Pm-3m Ti3InN(100) on P4/nmm SnO(001) | r2SCAN+rVV10 | shortest interatomic distance across the interface: 2.87 Å | interface dipole: 0.37 eV
GaN–amorphous La0.8Ti0.2O1.6 interface | r²SCAN (remark: a learned potential made the glass) | dielectric film density: 5.736 g/cm³ | electronic contribution to the insulator's dielectric constant: 4.230
Pnma Mg2SiO4(101) on I4/mmm Ba2ZnN2(001) | r2SCAN+rVV10 | ideal work of separation: 1.77 J/m^2 | shortest interatomic distance across the interface: 1.96 Å | interface dipole: 1.71 eV
Ta(110) on top of PtCoO2(01−12) | r2SCAN+rVV10 (remark: this method failed its lab check) | ideal work of separation: 4.20 J/m^2 | effective work of adhesion min(W_sep, 2γ_metal): 4.20 J/m^2 | contact angle: 62 degrees
IrSi/ZnO(0001) stack | r²SCAN | specific interface energy γi: 1.12 J/m^2
Pnnm CaCl2(100) on P-3m1 Ag2BaS2(10-11) | r2SCAN+rVV10 | ideal work of separation: 0.28 J/m^2 | shortest interatomic distance across the interface: 2.85 Å | interface dipole: 1.25 eV
crystalline NbTaN2 on amorphous Al2O3 with 7 O/nm² between them | r2SCAN with HSE06 band edges (remark: a learned potential made the glass; doubtful) | p-type Schottky barrier: 2.604 eV
Hg0.375Zn0.625S0.9375Se0.0625/ZnSTe (56.25% Te) heterojunction, strained to GaAs (001) | HSE06 + spin-orbit coupling | conduction band discontinuity ΔEc (positive if higher in the second layer): 1.073 eV | valence band discontinuity ΔEv (positive if higher in the first layer): -0.881 eV | theoretical band gap of the first layer: 1.790 eV | theoretical band gap of the second layer: 1.982 eV